formula & system & functional & remark & mean bond length of Cd [Å] & shortest bond of Cd [Å] & effective coordination number of Cd & largest displacement of Cd from its ideal site [Å] & mean bond length of Mg [Å] & shortest bond of Mg [Å] \\
\hline
rock-salt MgO with 4 Cd for Mg in 16 formula units & one quasi-random cell, stress-free, space group P1 & r²SCAN+rVV10 & not checked against measurements & 2.267 & 2.169 & 5.9 & 0.02 & 2.133 & 2.032 \\